formula & case & functional & remark & energy as two hydroxyls less that as the whole molecule [eV] \\
\hline
one incorporated water molecule, molecular or as an OH pair, in amorphous In-Ga-O with atomic ratio In:Ga = 3:1 & at a site beside a void where it rests at charge 0 as two hydroxyls, with O bonded to In at 2.06 Å, In at 2.16 Å, and O bonded to In at 2.17 Å, In at 2.21 Å & HSE06 (relaxed in HSE06) & a learned potential made the glass; not checked against measurements, and a related check on crystals missed; one site in one model; includes a lasting rearrangement of the glass & -0.55 \\
one incorporated water molecule, molecular or as an OH pair, in amorphous Ga-Zn-O with atomic ratio Ga:Zn = 5:1 & at a site beside a void where it rests at charge 0 as a whole molecule, with O bonded to Ga at 2.05 Å & DD-PBE0 & a learned potential made the glass; not checked against measurements, and a related check on crystals missed; one site in one model; includes a lasting rearrangement of the glass & 0.50 \\